{"compound": "SiOCH, modeled as methylated amorphous SiO2 with 2.8 Si-CH3 and 1.4 OH per nm²", "system": "pentakis(dimethylamido)tantalum adsorbed on a full inhibitor layer of (dimethylamino)trimethylsilane (bound by SiMe3(NMe2) + H* → SiC3H9* + C2H7N; 0.7 per nm²), 1.45 nm² cell", "method": "r²SCAN+rVV10", "remark": "one patch of a glass that a learned potential made; the slab may have a lower form", "shortest distance from the molecule's H to the surface's Si [Å]": 2.78, "precursor Ta height above the top non-hydrogen atom of the undisturbed layer [Å]": 0.4, "net Bader charge on the adsorbed molecule [e]": 0.02}